DFT results

When LaZn2AlGe in P4/nmm is calculated with r²SCAN, the 400–700 nm absorption cross section per volume of a sphere in water in the small-particle limit is 12 μm²/μm³ and the 700–1350 nm absorption cross section per volume of a sphere in water in the small-particle limit is 4.5 μm²/μm³.

We ran r²SCAN on Ti$_2$NiAl in I4/mmm, no. 139 and found that its 400–700 nm absorption cross section per volume of a sphere in water in the small-particle limit is 13 μm²/μm³ and its 700–1350 nm absorption cross section per volume of a sphere in water in the small-particle limit is 5.2 μm²/μm³.

When Pd$_2$PtAg$_5$ in Pbam, no. 55 is calculated with r²SCAN, the 400–700 nm absorption cross section per volume of a sphere in water in the small-particle limit is 22 μm²/μm³ and the 700–1350 nm absorption cross section per volume of a sphere in water in the small-particle limit is 5.5 μm²/μm³.

When Ba$_2$NiCuSb$_2$ in P$\bar{6}$m2, no. 187 is calculated with r²SCAN+rVV10, the 400–700 nm absorption cross section per volume of a sphere in water in the small-particle limit is 17 μm²/μm³ and the 700–1350 nm absorption cross section per volume of a sphere in water in the small-particle limit is 9.4 μm²/μm³.

We ran r²SCAN on SrPdGeSi$_2$ in I4mm, no. 107 and found that its 400–700 nm absorption cross section per volume of a sphere in water in the small-particle limit is 14 μm²/μm³ and its 700–1350 nm absorption cross section per volume of a sphere in water in the small-particle limit is 5.7 μm²/μm³.

We ran r²SCAN on SrLaAl$_4$ in F$\bar{4}$3m, no. 216 and found that its 400–700 nm absorption cross section per volume of a sphere in water in the small-particle limit is 15 μm²/μm³ and its 700–1350 nm absorption cross section per volume of a sphere in water in the small-particle limit is 4.5 μm²/μm³.

We ran r²SCAN on V$_2$Rh$_5$Pt$_5$ in C2/m, no. 12 and found that its 400–700 nm absorption cross section per volume of a sphere in water in the small-particle limit is 6.8 μm²/μm³ and its 700–1350 nm absorption cross section per volume of a sphere in water in the small-particle limit is 1.8 μm²/μm³.

We ran r²SCAN on Ca$_8$Mg$_2$Pt in C2/m, no. 12 and found that its 400–700 nm absorption cross section per volume of a sphere in water in the small-particle limit is 56 μm²/μm³ and its 700–1350 nm absorption cross section per volume of a sphere in water in the small-particle limit is 5.9 μm²/μm³.

When Y2NiIrSi4 in Amm2 is calculated with r²SCAN, the 400–700 nm absorption cross section per volume of a sphere in water in the small-particle limit is 18 μm²/μm³ and the 700–1350 nm absorption cross section per volume of a sphere in water in the small-particle limit is 7.4 μm²/μm³.

We ran r²SCAN on YbRuIrGe2 in I-4m2 and found that its 400–700 nm absorption cross section per volume of a sphere in water in the small-particle limit is 16 μm²/μm³ and its 700–1350 nm absorption cross section per volume of a sphere in water in the small-particle limit is 7.6 μm²/μm³.

We ran r²SCAN+rVV10 on Sr$_3$Au$_2$As$_4$ in C2/m, no. 12 and found that its 400–700 nm absorption cross section per volume of a sphere in water in the small-particle limit is 14 μm²/μm³ and its 700–1350 nm absorption cross section per volume of a sphere in water in the small-particle limit is 5.8 μm²/μm³.

When Mg8Zn2In in C2/m is calculated with r²SCAN, the 400–700 nm absorption cross section per volume of a sphere in water in the small-particle limit is 7.2 μm²/μm³ and the 700–1350 nm absorption cross section per volume of a sphere in water in the small-particle limit is 2.0 μm²/μm³.

We ran r²SCAN on Zr$_2$Mo$_3$Ir in P6$_3$/mmc, no. 194 and found that its 400–700 nm absorption cross section per volume of a sphere in water in the small-particle limit is 10 μm²/μm³ and its 700–1350 nm absorption cross section per volume of a sphere in water in the small-particle limit is 3.5 μm²/μm³.

We ran r²SCAN on HfNi3Ga2 in P63/mmc and found that its 400–700 nm absorption cross section per volume of a sphere in water in the small-particle limit is 16 μm²/μm³ and its 700–1350 nm absorption cross section per volume of a sphere in water in the small-particle limit is 7.4 μm²/μm³.

We ran r²SCAN on TiMoB$_3$ in Cmcm, no. 63 and found that its 400–700 nm absorption cross section per volume of a sphere in water in the small-particle limit is 13 μm²/μm³ and its 700–1350 nm absorption cross section per volume of a sphere in water in the small-particle limit is 4.4 μm²/μm³.

We ran r²SCAN on MgVRuIr in F$\bar{4}$3m, no. 216 and found that its 400–700 nm absorption cross section per volume of a sphere in water in the small-particle limit is 6.6 μm²/μm³ and its 700–1350 nm absorption cross section per volume of a sphere in water in the small-particle limit is 1.6 μm²/μm³.

We ran r²SCAN on BaCo$_2$GeP in I4mm, no. 107 and found that its 400–700 nm absorption cross section per volume of a sphere in water in the small-particle limit is 19 μm²/μm³ and its 700–1350 nm absorption cross section per volume of a sphere in water in the small-particle limit is 7.3 μm²/μm³.

We ran r²SCAN on LaMnNiC$_2$ in I$\bar{4}$m2, no. 119 and found that its 400–700 nm absorption cross section per volume of a sphere in water in the small-particle limit is 19 μm²/μm³ and its 700–1350 nm absorption cross section per volume of a sphere in water in the small-particle limit is 6.0 μm²/μm³.

When Sr$_2$Pd$_3$Zn$_2$ in C2/m, no. 12 is calculated with r²SCAN, the 400–700 nm absorption cross section per volume of a sphere in water in the small-particle limit is 27 μm²/μm³ and the 700–1350 nm absorption cross section per volume of a sphere in water in the small-particle limit is 7.5 μm²/μm³.

When SrAg$_2$In$_2$ in C2/m, no. 12 is calculated with r²SCAN, the 400–700 nm absorption cross section per volume of a sphere in water in the small-particle limit is 25 μm²/μm³ and the 700–1350 nm absorption cross section per volume of a sphere in water in the small-particle limit is 4.0 μm²/μm³.

When BaPd$_2$Al$_3$ in Cmcm, no. 63 is calculated with r²SCAN, the 400–700 nm absorption cross section per volume of a sphere in water in the small-particle limit is 20 μm²/μm³ and the 700–1350 nm absorption cross section per volume of a sphere in water in the small-particle limit is 6.5 μm²/μm³.

When Nb$_3$V$_8$Mo in P3m1, no. 156 is calculated with r²SCAN, the 400–700 nm absorption cross section per volume of a sphere in water in the small-particle limit is 9.5 μm²/μm³ and the 700–1350 nm absorption cross section per volume of a sphere in water in the small-particle limit is 2.8 μm²/μm³.

We ran r²SCAN on La$_5$Co$_2$B$_6$ in R$\bar{3}$m, no. 166 and found that its 400–700 nm absorption cross section per volume of a sphere in water in the small-particle limit is 11 μm²/μm³ and its 700–1350 nm absorption cross section per volume of a sphere in water in the small-particle limit is 3.2 μm²/μm³.

We ran r²SCAN on AuZn$_2$Ga in P2$_1$/m, no. 11 and found that its 400–700 nm absorption cross section per volume of a sphere in water in the small-particle limit is 9.9 μm²/μm³ and its 700–1350 nm absorption cross section per volume of a sphere in water in the small-particle limit is 3.1 μm²/μm³.

We ran r²SCAN on Mg2GaSn2 in Cmc21 and found that its 400–700 nm absorption cross section per volume of a sphere in water in the small-particle limit is 6.5 μm²/μm³ and its 700–1350 nm absorption cross section per volume of a sphere in water in the small-particle limit is 1.8 μm²/μm³.

When Y$_8$Si$_3$SeS$_4$ in R$\bar{3}$m, no. 166 is calculated with r²SCAN, the 400–700 nm absorption cross section per volume of a sphere in water in the small-particle limit is 18 μm²/μm³ and the 700–1350 nm absorption cross section per volume of a sphere in water in the small-particle limit is 10 μm²/μm³.

We ran r²SCAN+rVV10 on BaGa$_2$As in Cm, no. 8 and found that its 400–700 nm absorption cross section per volume of a sphere in water in the small-particle limit is 10 μm²/μm³ and its 700–1350 nm absorption cross section per volume of a sphere in water in the small-particle limit is 3.1 μm²/μm³.

When Ca6AgAl in I4/mmm is calculated with r²SCAN, the 400–700 nm absorption cross section per volume of a sphere in water in the small-particle limit is 56 μm²/μm³ and the 700–1350 nm absorption cross section per volume of a sphere in water in the small-particle limit is 4.8 μm²/μm³.

We ran r²SCAN on Sc$_4$TiCu$_5$ in P4/mmm, no. 123 and found that its 400–700 nm absorption cross section per volume of a sphere in water in the small-particle limit is 25 μm²/μm³ and its 700–1350 nm absorption cross section per volume of a sphere in water in the small-particle limit is 8.9 μm²/μm³.

When La$_2$AgSi in Amm2, no. 38 is calculated with r²SCAN, the 400–700 nm absorption cross section per volume of a sphere in water in the small-particle limit is 20 μm²/μm³ and the 700–1350 nm absorption cross section per volume of a sphere in water in the small-particle limit is 5.6 μm²/μm³.

When CrNiPd$_2$ in P4/mmm, no. 123 is calculated with r²SCAN, the 400–700 nm absorption cross section per volume of a sphere in water in the small-particle limit is 19 μm²/μm³ and the 700–1350 nm absorption cross section per volume of a sphere in water in the small-particle limit is 4.2 μm²/μm³.

When ScZrAsP in P4/mmm is calculated with r²SCAN, the 400–700 nm absorption cross section per volume of a sphere in water in the small-particle limit is 13 μm²/μm³ and the 700–1350 nm absorption cross section per volume of a sphere in water in the small-particle limit is 12 μm²/μm³.